| formula | space group | system | method | remark | result |
|---|---|---|---|---|---|
| aluminum nitride (AlN) | - | (Mg_Al–Ti_Al) defect complex, charge -1, spin 1/2, about Cs symmetry, nucleus: Al with 4 N at 1.85 to 1.89 Å, 3.03 Å from the atom with the most spin, mean of 2 alike | DD-PBE0 on HSE06 geometries | the isotropic part lacks core polarization | isotropic ²⁷Al hyperfine coupling a 15.0 MHz; axial ²⁷Al hyperfine coupling b (A∥ = a + 2b) 0.77 MHz |
| bare, unpassivated (0001) surface of the α polymorph of Al2O3 | - | Cl atom (in Cl2OW; bonded to W) of reacted WOCl4 (split into Cl2OW (on Al and O) and 2 × Cl (on Al)), coverage 0.73 per nm² | PBEsol ΔSCF on r2SCAN+rVV10 geometries | its lab check passed, but had no case like this; other products may be lower; less sure, as electrons probably drifted into a level that the hole pulls down | core-level Cl 2p3/2 binding energy (from the vacuum level of the adsorbate-free surface, calibrated to one measured line) 204.38 eV |
| monoclinic HfO2 | P21/c | Lu on Hf's site next to S on O's site, charge 0, spin 1/2, on the O site with 3 Hf at a mean 2.08 Å, about C1 symmetry, nucleus: O with 3 Hf at 2.12 to 2.24 Å and 1 Lu at 2.29 Å, 2.89 Å from the atom with the most spin | PBEsol on HSE06 geometries | this charge is never the stable one | isotropic ¹⁷O hyperfine coupling a -12.2 MHz; axial ¹⁷O hyperfine coupling b (A∥ = a + 2b) -7.08 MHz; quadrupole coupling eQVzz/h of ¹⁷O 0.36 MHz; net spin on the atom (in its Voronoi cell) 0.049 electrons |
| ditantalum nitride (Ta2N) | P-3m1 | suspended (01-11)-oriented film, 0.47 nm in thickness,, 6 atomic layers, both faces Ta-terminated and cut 0.18 Å above the next N layer | PBEsol + non-self-consistent spin-orbit coupling on rescaled r2SCAN geometries | - | density of states at the Fermi level 0.503 states/(eV atom) |
| CoSi2 | Fm-3m | randomly placed Al atoms on Si sites, 12.1 per 100 lattice sites, or 18% of the Si sites | r2SCAN on PBEsol geometries | - | rough share of the projected density of states at the Fermi level (on Co) 78 %; rough share of the projected density of states at the Fermi level (on Si) 19 %; rough share of the projected density of states at the Fermi level (on Al) 3 % |
| the reaction CH2C(CH2)NH2* → CH2C(CH2)NH* + H* on Al/Cu-terminated η2-CuAl(001) (axes b < c < a) | - | - | rev-vdW-DF2 | - | N-H distance in the transition state (breaking bond) 1.42 Å; magnitude of the transition state's imaginary frequency (rigid slab) 950 cm-1; net Bader charge on the adsorbate in the transition state -1.34 e; zero-point correction to the forward barrier -0.21 eV |
| bismuth diffusion along the Σ5 (210)[001] symmetric tilt grain boundary in fcc copper | - | - | RPBE | the same calculation in r2SCAN missed its lab check; may depend on the cell's width | activation energy in the easiest direction minus the bulk's 0.18 eV; activation energy in the easiest direction minus the bulk's, plus the segregation energy -1.40 eV |
| polar orthorhombic (Pca21) HfO2 with Sc on 6.25% of the cation sites and compensating vacancies on 1.56% of the O sites | - | (001) film at -2% biaxial strain, one quasi-random Hf30Sc2O63 cell, lowest unconstrained path found for polarization reversal in 32 formula units | r2SCAN+rVV10 | - | volume per cation site (at the transition state) 32.37 Å³; calculated band gap (at the transition state) 4.02 eV |
| dehydrated a-SiO2 (strained, exposed Si sites, 1.4 free OH nm⁻²) | - | C atom (in C2H6N; bonded to 3 H and N; one of 2 alike) of reacted Ta(NMe2)5 (split into C8H24N4Ta (on O) and C2H6N (on Si)), coverage 0.69 per nm² | r2SCAN ΔSCF on r2SCAN+rVV10 geometries | not checked against measurements; one small patch, and a learned potential made the glass; the surface is metastable, as it has a lower form; other products may be lower | core-level C 1s binding-energy shift (relative to C bonded to 3 H and N in gaseous Ta(NMe2)5) 0.91 eV |
| sphalerite (zinc sulphide) | - | Au_Zn defect, net spin 2 μB at charge +1 and 1 μB at charge 0 | HISS | such values missed their lab check | vertical emission energy if radiative (electron capture at charge +1) 3.26 eV; vertical photoionization energy (electron release from charge 0) 3.85 eV; vertical emission energy if radiative (hole capture at charge 0) 0.08 eV; vertical photoionization energy (hole release from charge +1) 0.67 eV |
| CdF2(111) surface | - | reaction Cd(NH3)* + 2 F* → Cd vacancy + CdF2(NH3)(g) at a top Cd atom (originally bonded to 7 F), 1.50 nm² cell | rev-vdW-DF2//r2SCAN+rVV10 | not checked against measurements | desorption energy of the etch product 4.08 eV |
| H diffusion along the Σ7 (321)[-111] symmetric tilt grain boundary in fcc Ir | - | - | RPBE | the same calculation in r2SCAN missed its lab check | activation energy including any defect formation (along [-111]) 0.21 eV; activation energy including any defect formation (along [1-45]) 0.38 eV; activation energy in the easiest direction minus the bulk's -0.10 eV; activation energy in the easiest direction minus the bulk's, plus the segregation energy -0.78 eV |
| MoP | P-6m2 | dissolved Pd, rich limits set by the pure elements or spontaneous vacancies, ignoring other compounds | r2SCAN | not checked against measurements | equilibrium activation energy of diffusion as an interstitial, from its most stable site (Mo-rich) 5.26 eV; equilibrium activation energy of diffusion as an interstitial, from its most stable site (P-rich) 6.68 eV |
| Ni2Al3 | P-3m1 | Y on Ni's site | RPBE on r2SCAN geometries | not checked against measurements | solution energy (against bulk Y and bulk Ni) 3.06 eV |
| exchange reaction Si(CH2CH3)3(CH3)(g) + Zn(C2H5)2(g) → Si(CH2CH3)4(g) + Zn(C2H5)(CH3)(g) | - | - | transition-state theory with Eckart tunneling on r2SCAN-D4//ωB97X-D3(BJ) | not checked against measurements | log10 of the rate constant in cm³ molecule⁻¹ s⁻¹ (100 °C, high-pressure limit) -44.7; log10 of the rate constant in cm³ molecule⁻¹ s⁻¹ (200 °C, high-pressure limit) -38.9; log10 of the rate constant in cm³ molecule⁻¹ s⁻¹ (300 °C, high-pressure limit) -35.0; log10 of the rate constant in cm³ molecule⁻¹ s⁻¹ (400 °C, high-pressure limit) -32.3 |
| substitutional fluorine impurity (F_O) in an amorphous oxide of In and Ga in the atomic ratio 2:1 | - | at an O site originally bonded to Ga at 1.90 Å, In at 2.03 Å, In at 2.18 Å | HSE06 (relaxed in HSE06) | a learned potential made the glass; not checked against measurements; one site in one model | Fermi level, counted upwards from the conduction band minimum, at which the ion takes two electrons and parts into a neutral O vacancy and a distant ion (charge +1) 0.92 eV |
| antimony(III) telluride (Sb2Te3) | - | Te primary knock-on atom (PKA), tetradymite structure, bonded to 3 Sb, 140-atom cell at 0 K, at r2SCAN+rVV10's lattice, kicked along [-0.48 1 -0.52 -0.01], 46° from pointing at a bonded neighbour, on a line that passes 0.2 Å from the Te atom 4.3 Å ahead, one trajectory after a recoil of 14.3 eV | r2SCAN molecular dynamics | - | kinetic energy of the struck atom (at 80.54 fs) 1.86 eV; kinetic energy of the struck atom (at 119.08 fs) 0.58 eV; kinetic energy of the struck atom (at 179.17 fs) 0.35 eV; kinetic energy of the struck atom (at 261.67 fs) 0.39 eV; kinetic energy of the struck atom (at 396.67 fs) 0.23 eV; kinetic energy of the struck atom (at 591.67 fs) 0.14 eV |
| zinc-blende AlAs | F-43m | C on As's site next to interstitial H, charge -2, C2v symmetry, atom: the defect's C, with 4 Al as neighbours | r2SCAN | - | on-site force constant (stiffest axis, with all other atoms held) 19.0 eV/Å²; on-site force constant (middle axis, with all other atoms held) 17.0 eV/Å²; on-site force constant (softest axis, with all other atoms held) 10.8 eV/Å² |
| rhodium interstitial in amorphous Ga2O3 | - | charge 0, mean over cells' lowest sites | HSE06 on r2SCAN geometries | not checked against measurements; a learned potential made the glass; charge or spin leaves the guest in some cells; an electronic state is unsure | solution energy (against a free Rh atom) -2.61 eV |
| lanthanum interstitial in amorphous GeO2 | - | charge +1, mean over cells | r2SCAN+rVV10 on r2SCAN geometries | not checked against measurements; a learned potential made the glass; a lower path may be missing; charge or spin leaves the guest in some cells | barrier to migrate 10 Å from its lowest site 3.16 eV |
| TS-1 of the aqueous acid-hydrolysis cleavage of the Si–N bond of SiF3–NHSiH3 (cluster representing Si3N4) with H3O⁺ | - | 1 further explicit water, etchant at 1 mol/L, associative path; at this point: Si-O forms | B3LYP-D4/C-PCM | - | Si-N distance (bond to the leaving group) 1.756 Å; magnitude of the imaginary frequency 72 cm-1; Si-O distance (forming bond) 2.828 Å; angle between the forming bond and the bond to the leaving group 68 degrees |
| gas-phase reaction LaCp2(NMe2) → LaCp2 + NMe2 | - | - | a collision-limit estimate on ωB97M(2)//PBE0-D3(BJ) | not checked against measurements | log10 of an upper bound on the high-pressure rate constant in s⁻¹ (200 °C) -17.4; log10 of an upper bound on the high-pressure rate constant in s⁻¹ (300 °C) -10.8; log10 of an upper bound on the high-pressure rate constant in s⁻¹ (400 °C) -6.3 |
| amorphous GeSe | - | reaction Ge-Se + H2 → Ge-H + H-Se of one molecule with one Ge-Se bond, at one 2.4 Å bond picked for a low product, with the attacked Ge bonded to 4 Se, and the leaving Se to 2 Ge at an angle of 94° to the bond, before the molecule comes | r2SCAN+rVV10 | a learned potential made the glass | Bader charge of the attacked Ge 0.96 e; Bader charge of the leaving Se -0.45 e |
| an intermediate of the gas-phase silylation Mo(CH2CHCH2)Cp(CO)2 + Si2Cl6 → Mo(SiCl3)Cp(CO)2 + SiCl3CH2CHCH2 | - | singlet, whose only reacting bonds are the old Mo-C and the new Mo-Si, off the path | ωB97M-V//ωB97X-D3(BJ) | not checked against measurements | enthalpy at 298 K relative to the separated reactants 54.3 kJ/mol |